DFT results

1. half-monolayer (2×1) phase of O in triply coordinated sites on Mo(110), C atom (bonded to 4 C) of intact adsorbed tBuCOOH, surface coverage 0.89 nm⁻²: PBEsol ΔSCF on r²SCAN+rVV10 geometries (remark: its lab check passed, but had no case like this; the hole is probably overscreened in this small cell) core-level C 1s binding energy (from the Fermi level, calibrated to one measured line) 285.90 eV
2. gaseous 2-dimethylaminoethanol (Hdmae), C atom (bonded to 2 H, N and C), single molecule in vacuum: HSE06 ΔSCF on r²SCAN+rVV10 geometries core-level C 1s binding energy (from the vacuum level, calibrated to one measured line) 291.44 eV, core-level C 1s binding-energy shift (relative to C bonded to 4 H in gaseous CH4) 0.60 eV
3. (101) face of alpha-cristobalite SiO2 carrying 4.9 hydroxyls per square nanometre as single silanols, C atom (in C6H20HfLaN3O2; bonded to 3 H, N and La) of the adsorbed product of the step La-O-H* + Hf(NMe2)4 → La-O-Hf(NMe2)3* + HNMe2 (earlier: LaCp3 binds at O-H and loses Cp as CpH, then H2O replaces the grafted group's Cp with OH, releasing CpH (twice)), surface coverage 0.61 nm⁻²: HSE06 ΔSCF on r²SCAN+rVV10 geometries (remark: its lab check passed, but had no case like this; the product may have lower forms; less sure, as electrons probably drifted into a level that the hole pulls down) core-level C 1s binding energy (from the vacuum level of the adsorbate-free surface, calibrated to one measured line) 291.82 eV
4. clean (110) surface of RuAl, C atom (in C2H5Ga; bonded to 3 H and C) of reacted GaEt3 (split into C2H5Ga (on Al and Ru) and 2 × C2H5 (on Ru)), surface coverage 1.00 nm⁻²: PBEsol ΔSCF on r²SCAN+rVV10 geometries (remark: its lab check passed, but had no case like this; other products may be lower; the hole is probably overscreened in this small cell; a charge-transfer final state, so the main line may lie higher) core-level C 1s binding energy (from the Fermi level, calibrated to one measured line) 285.04 eV
5. O-covered Ir(111) (0.25 ML, fcc sites, 2×2), C atom (bonded to 2 F, and to Ir of the surface) of intact adsorbed CF2, surface coverage 0.98 nm⁻²: RPBE ΔSCF on r²SCAN+rVV10 geometries (remark: its lab check passed, but had no case like this; at best metastable, as a reacted form is lower) core-level C 1s binding energy (from the Fermi level, calibrated to one measured line) 287.51 eV
6. clean α-Al2O3(0001), C atom (bonded to H, 2 C and Zr) of intact adsorbed ZrCp(NMe2)3, surface coverage 0.73 nm⁻²: r²SCAN ΔSCF on r²SCAN+rVV10 geometries (remark: its lab check passed, but had no case like this; partly dissociated, with a bond stretched by over 18%; at best metastable, as a reacted form is lower) core-level C 1s binding energy (from the vacuum level of the adsorbate-free surface, calibrated to one measured line) 289.35 eV
7. pristine Ru(0001), C atom (bonded to 3 H and N; one of 6 alike) of intact adsorbed ZrCp(NMe2)3, surface coverage 0.99 nm⁻²: r²SCAN ΔSCF on r²SCAN+rVV10 geometries (remark: its lab check passed, but had no case like this) core-level C 1s binding energy (from the Fermi level, calibrated to one measured line) 285.59 eV
8. Si0.5Ge0.5(100)-(2×1), with one H on each dimer atom, C atom (in C9H24HfN3; bonded to 3 H and N; one of 3 alike) of the adsorbed product of the step Si-H* + Hf(NEtMe)4 → Si-Hf(NEtMe)3* + HNEtMe, coverage 0.82 per nm²: PBEsol ΔSCF on r²SCAN+rVV10 geometries (remark: its lab check passed, but had no case like this; one random arrangement of the alloy; the product may have lower forms) core-level C 1s binding energy (from the vacuum level of the adsorbate-free surface, calibrated to one measured line) 290.22 eV